{"formula": "reaction Rh(hfac)(CO)2* → Rh(CO)2* + hfac* on Rh(111) precovered with 5.7 NH per nm²", "case": "1.57 nm² cell, hfac: hexafluoroacetylacetonate", "xc": "rev-vdW-DF2", "remark": "this method missed its lab check on clean surfaces' barriers; the barrier may be too high, as the path starts above the reactants' lowest state", "reaction barrier measured from the adsorbed reactant [eV]": 2.50, "E_a,app (from the gas-phase reactant) [eV]": -0.26, "transition-state destabilisation relative to the clean surface, both energies referenced to the gas (positive = less stable) [eV]": 2.26}
{"formula": "elementary step IrO(acac)* → IrO* + acac* over the Ir(100) slab", "case": "acac: acetylacetonate", "xc": "RPBE//rev-vdW-DF2", "remark": "the barrier may be too low, as DFT didn't follow the whole path", "reaction barrier measured from the adsorbed reactant [eV]": 0.96}